Simulation summary

an O vacancy near the interface of Al2O3 on GaN(0001), 4.8 Å into the amorphous Al2O3 from interface 1, the Ga face, (0001), of GaN against Al2O3, total charge 0, reaction: the O vacancy + H2 → 2 H on its cations by r2SCAN + harmonic transition-state theory (remark: one path at one site in one model; only H's modes are counted; no tunnelling; not checked against measurements) → factor by which the forward reaction is faster with hydrogen than with deuterium at 125 °C 2.3, factor by which the forward reaction is faster with hydrogen than with deuterium at 400 °C 2.1, k_H/k_D for the reverse reaction at 125 °C 1.9, k_H/k_D for the reverse reaction at 400 °C 1.6